Calculated properties

PBEsol predicts that ordered Sn₀.₅Ge₀.₅S₁.₅Se₀.₅ (space group No. 46) (+3% biaxial strain in the (001) plane, other dimensions held) has a strain energy per atom of 11.65 meV/atom and a mean biaxial stress (tension positive) of 2.729 GPa.

AM05 predicts that CuGeInSe₄ (space group No. 82) (+2% biaxial strain in the (001) plane, other dimensions held) has a strain energy per atom of 4.052 meV/atom and a mean biaxial stress (tension positive) of 1.259 GPa.

GFN1-xTB (tight binding) predicts that Ge5Si (space group P3m1) (+2% biaxial strain in the (0001) plane) has a strain energy per atom of 7.844 meV/atom and a mean biaxial stress (tension positive) of 2.531 GPa.

PET-OMat-S (machine-learned potential) gives C14 Mn₂Zr (-0.75% uniaxial strain along [11-20]) a strain energy per atom of 0.163 meV/atom and a tension-positive uniaxial stress of -0.511 GPa.

PBEsol predicts that AgCuAl (space group C2/m) (-1.5% biaxial strain in the (001) plane) (remark: doubtful) has a strain energy per atom of 2.295 meV/atom.

rigid-ion Morse (force field) predicts that Cr₂O₃ (space group No. 167) (+2.25% uniaxial strain along [11-20]) has a strain energy per atom of 4.482 meV/atom and a tension-positive uniaxial stress of 6.582 GPa.

CHGNet 0.3.0+D3(BJ) (machine-learned potential) gives O₃PbZr (space group No. 38) (+1.6% biaxial strain in the (001) plane) a strain energy per atom of 4.581 meV/atom and a mean biaxial stress (tension positive) of 3.158 GPa.

PBE gives a nanosheet of ordered Zr₀.₅Ti₀.₅SSe (+0.5% uniaxial strain in its plane, at right angles to a shortest lattice vector) a strain energy per atom of 0.203 meV/atom and a uniaxial membrane stress (negative in compression) of 0.352 N/m.

PET-MAD-S 1.6+D3(BJ) (machine-learned potential) gives ordered MoSe₁.₅Te₀.₅ (space group No. 156) (+1.6% biaxial strain in the (0001) plane, other dimensions held) a strain energy per atom of 6.073 meV/atom and a mean biaxial stress (tension positive) of 2.765 GPa.

r²SCAN predicts that Al₂AsGaP₂ (space group No. 44) (+3% shear strain between [001] and [100]) has a strain energy per atom of 3.903 meV/atom and a τ of 1.966 GPa.

PET-MAD-S 1.6 (machine-learned potential) gives a sheet of W2MoS3Se3 (+1.2% uniaxial strain in its plane, at right angles to a shortest lattice vector) a strain energy per atom of 1.781 meV/atom and a uniaxial membrane stress (negative in compression) of 1.486 N/m.

GFN1-xTB (tight binding) predicts that InGa4AlP6 (space group Cm) (+1% biaxial strain in the (100) plane) has a strain energy per atom of 1.938 meV/atom and a mean biaxial stress (tension positive) of 1.359 GPa.

PBE predicts that Al₂InN₃ (space group No. 8) (+1.6% biaxial strain in the (100) plane) has a strain energy per atom of 5.674 meV/atom and a mean biaxial stress (tension positive) of 4.677 GPa.

SevenNet-l3i5 (machine-learned potential) gives CrGe₂S₃ (space group No. 71) (+2.4% uniaxial strain along [001]) (remark: doubtful: it relaxed to a cell whose proportions differ from the given one's by over 8%) a strain energy per atom of 0.908 meV/atom and a tension-positive uniaxial stress of 0.658 GPa.

PBE predicts that FRb (space group No. 225) (+2% uniaxial strain along [110]) has a strain energy per atom of 0.989 meV/atom and a tension-positive uniaxial stress of 0.693 GPa.

RPBE gives ordered Mg₀.₅Zn₀.₂₅Cd₀.₂₅O (space group No. 115) (+1% uniaxial strain along [110]) a strain energy per atom of 0.237 meV/atom and a tension-positive uniaxial stress of 0.567 GPa.